First-principles data

Crystal & Space group & System & experiment & Method & Remark & Result \\
\hline
monoclinic ordered Ga$_{0.2}$Al$_{0.8}$N & Cm & point defect V$_{N}^{0}$ (site 5 of 5), cell size N$_{atoms}$ = 50 & - & r²SCAN & - & theoretical max. energy gap near E$_F$ 2.735 eV; theoretical highest occupied to lowest unoccupied eigenvalue gap 0.290 eV \\
GaBNP & - & point defect Zn$_{Ga}$ in a sheet, substitution level 1/8 & - & LDA & doubtful & work function φ 5.87 eV \\
ZrTaC & - & (110) film, about 9 Å thick (on the ordered crystal's own axes), with Ge for the outermost C & - & HSE & - & theoretical bandgap 0.00 eV \\
tetragonal ordered ZrSiTe$_{0.5}$Se$_{0.5}$ & P4mm & point defect As$_{Si}$, substitution level 1/8 & - & r2SCAN+rVV10 & - & substitutional energy -0.21 eV \\
orthorhombic ordered Hf$_{1.75}$Ti$_{0.25}$Ir & Imma & middle impurity pair & - & PET-OMAD-S (machine-learned potential) & doubtful: the cells may differ in a second way, such as a distortion that only some of them made, so their differences needn't come from the stated change & pair binding energy (negative = bound) -0.059 eV \\
orthorhombic Zr$_3$Sn & Cmcm & (001) facet, t$_{film}$ = 5.1 Å & bulk Zr3Sn (A15, Pm-3n): band gap = 0 eV (a metal, no gap) & HSE & - & theoretical bandgap 0.00 eV \\
monoclinic Cu$_2$HgSiSeTe$_3$ & Cm & (010) facet, t$_{film}$ = 8.5 Å & - & LDA & doubtful: it includes the strain energy of another functional's geometry & surface energy σ 0.57 J m-2 \\
tetragonal PdCuZnAl & P4mm & (110) facet, t$_{film}$ = 10.7 Å & - & HISS & doubtful: it includes the strain energy of another functional's geometry & surface energy σ 1.33 J m-2 \\